{"compound": "K₂NaAg₃C₆N₆", "space_group": "P3̄1m", "system": "silicon at the carbon position, 1 out of 12", "method": "SG4", "substitution energy E_sub [eV]": 1.35}
{"compound": "Nb₂Co₃Cu", "space_group": "Ama2", "system": "(110) surface, film 8.5 angstroms in thickness", "method": "DFT-PBEsol", "surface energy [J/m^2]": 2.78}
{"compound": "HfTaSe₂Te₂", "space_group": "C2/m", "system": "two-dimensional structure, number of layers: 2", "method": "HISS", "remark": "doubtful", "DOS within ~0.2 eV of EF [states/eV per atom]": 0.364}
{"compound": "MgMn2Pd5", "space_group": "C2/m", "system": "Cd substituting for Pd (next to 2 Mg, 4 Mn and 6 Pd), 1 in 20", "method": "DFT-PBEsol", "remark": "doubtful: it relaxed to a cell whose proportions differ from the given one's by over 8%", "DOS within ~0.4 eV of EF [states/eV per atom]": 0.483, "spin polarization near the Fermi level [%]": 0.69, "net magnetic moment of the simulation cell (spin only) [μB]": 0.398, "largest on-site spin moment [μB]": 3.706}
{"compound": "Ca₂LaIn₉", "space_group": "P4/mmm", "method": "DFT-HSE06", "DOS within ~0.4 eV of EF [states/eV per atom]": 0.429}
{"compound": "Zr4Co4AlGa", "space_group": "C2/m", "method": "BEEF-vdW", "remark": "doubtful: it includes the strain energy of another functional's geometry", "heat of formation [eV atom⁻¹]": -0.45}
{"compound": "TiTaO₄", "space_group": "P2/c", "system": "(001) surface, film 10.0 angstroms in thickness", "method": "PBEsol+U", "CBM depth below vacuum [eV]": 3.73}
{"compound": "ZrIrGa₅", "space_group": "P4/mmm", "system": "lithium at the gallium position (12-fold site), 1 out of 20", "method": "DFT-r2SCAN", "DOS within ~0.4 eV of EF [states/eV per atom]": 0.330}
{"compound": "ordered MoS₁.₅Se₀.₅", "space_group": "P6̄m2", "system": "neutral molybdenum interstitial, simulation box of 36 atoms", "method": "r²SCAN+rVV10", "maximum host-atom displacement Δr_max [Å]": 0.210}
{"compound": "TiV2NiSi2", "space_group": "R-3m", "method": "DFT-HSE06", "calculated bandgap energy [eV]": 0.00}
{"compound": "Hf₃Co₂Ga₄", "space_group": "P3", "system": "neutral cobalt vacancy (next to 3 Ga and 6 Hf), 27 atoms per supercell, pure elements as reference", "method": "DFT-HSE06", "remark": "doubtful: it includes the strain energy of another functional's geometry", "ΔEf [eV]": 1.08}
{"compound": "Al₂S₂Se", "space_group": "I4₁md", "system": "neutral sulfur vacancy, simulation box of 40 atoms", "method": "mBJ", "calculated widest band gap in the vicinity of the Fermi level [eV]": 2.790, "calculated HOMO-LUMO energy gap ΔEHL [eV]": 2.790}
{"compound": "NaLi3C2O6", "space_group": "P-3m1", "method": "DFT-r2SCAN", "heat of formation [eV atom⁻¹]": -1.84}
{"compound": "Na5H4F", "space_group": "R-3m", "system": "neutral Na interstitial, 30-atom cell", "method": "DFT-HSE06", "calculated HOMO-LUMO energy gap ΔEHL [eV]": 0.000}
{"compound": "Hf2MoPb", "space_group": "P4/mmm", "method": "DFT-r2SCAN", "volume per atom [Å³/atom]": 20.3}
{"compound": "TaWS₃Se", "space_group": "Pm", "system": "two-dimensional structure, number of layers: 2", "method": "HSE06+D3(BJ)", "DOS within ~0.2 eV of EF [states/eV per atom]": 0.274}
{"compound": "MgLi₂SiS₄", "space_group": "I4̄2m", "method": "PET-OMat-S (machine-learned potential)", "compression modulus [GPa]": 44}
{"compound": "Zr₄AuGe", "space_group": "P4/mcc", "method": "DFT-HSE06", "DOS within ~0.4 eV of EF [states/eV per atom]": 0.689}
{"compound": "IrRh₆Zn", "space_group": "P4/mmm", "system": "silver at the rhodium position (next to 4 Ir and 8 Rh), 1 out of 24", "method": "DFT-PBEsol", "DOS within ~0.4 eV of EF [states/eV per atom]": 1.030}
{"compound": "PNO", "space_group": "Cc", "system": "sulfur at the oxygen position, 1 out of 12", "method": "DFT-r2SCAN", "substitution energy E_sub [eV]": 3.75}
{"compound": "Ti₂MoFe", "space_group": "P4/mmm", "system": "(110) surface, film 8.5 angstroms in thickness", "method": "PET-OMat-S (machine-learned potential)", "surface energy [J/m^2]": 2.22}
{"compound": "SnSi4", "space_group": "C2/m", "system": "Bi substituting for Sn, 16.7% Bi", "method": "DFT-r2SCAN", "lattice parameter a [Å]": 13.30, "cell length b [Å]": 4.006, "unit-cell edge length c [Å]": 9.803, "mean dopant-site bond length (CN = 4) [Å]": 2.692, "atomic volume change ΔΩ/Ω0 [%]": 0.457}
{"compound": "Ca2LuSbO6", "space_group": "R-3", "system": "neutral Ca vacancy, 40-atom cell", "method": "DFT-r2SCAN", "net magnetic moment of the simulation cell (spin only) [μB]": 2, "largest on-site spin moment [μB]": 0.275}
{"compound": "Pd₂CuSn₄", "space_group": "R3̄m", "method": "DFT-PBEsol", "DOS within ~0.2 eV of EF [states/eV per atom]": 0.366}